AlN, substitutional Mo on the Al site, charge +2, spin 1/2, about Cs symmetry, nucleus: Al with 4 N at 1.86 to 1.96 Å, 3.08 Å from the atom with the most spin, mean of 2 alike | HSE06 (remark: the isotropic part lacks core polarization) | isotropic ²⁷Al HFCC: 22.9 MHz | ²⁷Al anisotropic hyperfine constant b (A∥ = a + 2b): 1.77 MHz
α-Al2O3 (R-3c), C on Al's site next to Cl on O's site, charge +1, spin 1/2, about C1 symmetry, nucleus: Al with 6 O at 1.81 to 2.04 Å, 3.03 Å from the atom with the most spin | DD-PBE0 on HSE06 geometries (remark: the isotropic part lacks core polarization) | isotropic ²⁷Al HFCC: 17.6 MHz | ²⁷Al anisotropic hyperfine constant b (A∥ = a + 2b): 1.72 MHz